{"formula": "Sc2ZrNiCu2Al3", "sg": "#38", "case": "(100) in-plane biaxial strain of +1.5%", "xc": "r2SCAN", "remark": "doubtful", "energy relative to the unstrained cell [meV/atom]": 0.947}
{"formula": "alpha-AgGaO2", "sg": "R-3m", "case": "+2.25% biaxial strain in the (0001) plane", "xc": "SevenNet-l3i5 (machine-learned potential)", "energy relative to the unstrained cell [meV/atom]": 9.264, "mean in-plane stress, positive in tension [GPa]": 5.040}
{"formula": "AgGaTe2", "sg": "I-42d", "case": "+1.5% biaxial strain in the (001) plane", "xc": "PBEsol", "energy relative to the unstrained cell [meV/atom]": 1.999, "mean in-plane stress, positive in tension [GPa]": 0.748}
{"formula": "Bi2O2Se", "sg": "#139", "case": "uniaxial [100] strain of +0.75%", "xc": "LDA", "energy relative to the unstrained cell [meV/atom]": 0.396, "uniaxial stress, positive in tension [GPa]": 0.945}
{"formula": "NbS3-I", "case": "(001) in-plane biaxial strain of +1.6%", "xc": "rev-vdW-DF2", "energy relative to the unstrained cell [meV/atom]": 4.432, "mean in-plane stress, positive in tension [GPa]": 2.468}
{"formula": "Ca3GeO5", "sg": "#215", "case": "(001) in-plane biaxial strain of -1%", "xc": "vdW-DF2", "energy relative to the unstrained cell [meV/atom]": 0.815, "mean in-plane stress, positive in tension [GPa]": -0.819}
{"formula": "Y4Rh2Co2BC", "sg": "#139", "case": "uniaxial [001] strain of -1%", "xc": "HSE06", "remark": "doubtful", "energy relative to the unstrained cell [meV/atom]": 1.651, "uniaxial stress, positive in tension [GPa]": -3.005}
{"formula": "MgPb3Sn2S6", "sg": "#156", "case": "(0001) in-plane biaxial strain of -1%", "xc": "SG4", "energy relative to the unstrained cell [meV/atom]": 1.065, "mean in-plane stress, positive in tension [GPa]": -0.675}
{"formula": "MoRh8", "sg": "#139", "case": "(001) in-plane biaxial strain of -1%", "xc": "GFN1-xTB (tight binding)", "energy relative to the unstrained cell [meV/atom]": 2.407, "mean in-plane stress, positive in tension [GPa]": -2.629}
{"formula": "AgAlS2", "sg": "#156", "case": "+1% [11-20] uniaxial strain, lateral dimensions fixed", "xc": "AM05", "energy relative to the unstrained cell [meV/atom]": 0.666, "uniaxial stress, positive in tension [GPa]": 1.263}
{"formula": "YCo2NiGa4", "sg": "R-3m", "case": "-1.5% uniaxial strain along [0001]", "xc": "MACE-MPA-0 (machine-learned potential)", "energy relative to the unstrained cell [meV/atom]": 1.404, "uniaxial stress, positive in tension [GPa]": -1.943}
{"formula": "AgZnGaSe3", "sg": "#8", "case": "uniaxial [010] strain of +1.5%", "xc": "PBEsol", "energy relative to the unstrained cell [meV/atom]": 0.943, "uniaxial stress, positive in tension [GPa]": 0.848, "density of states within about 0.2 eV of the Fermi level [states/eV per atom]": 0.036}